Calculated properties

| Compound | Symmetry | Theory | Bulk modulus [GPa] |
|---|---|---|---|
| Sc5GeSe5 | C2/m, No. 12 | r²SCAN | 73 |
| LuGaO3 | P63/mmc, No. 194 | r²SCAN | 192 |
| ordered Mg0.4Zn0.6 | Cmce, No. 64 | r²SCAN | 64 |
| Nb3Tc | P4/mmm, No. 123 | r²SCAN | 214 |
| CuGeAsTe | Pca21, No. 29 | r²SCAN | 62 |
| olivine-type Mg2GeSe4 | - | r²SCAN+rVV10 | 50 |
| Ag2CdSnTe3S | P1, No. 1 | r²SCAN+rVV10 | 45 |
| Na2ZnSiO4 | Pc | r²SCAN | 85 |
| ZrPt5Si | P4/mmm, No. 123 | r²SCAN | 236 |
| MgGaAlTe4 | I-4, No. 82 | r²SCAN | 30 |
| Hg6Si2O7 | C2/m, No. 12 | r²SCAN | 68 |
| Co16Si15As | Fm-3m | r²SCAN | 228 |
| Si2BAs | R3m, No. 160 | r²SCAN | 106 |
| Ba2IrO4 | I4/mmm, No. 139 | PBEsol | 131 |
| trirutile Al2TeO6 | - | r²SCAN+U+rVV10 | 232 |
| ScMnGe2 | Pbam, No. 55 | r²SCAN | 85 |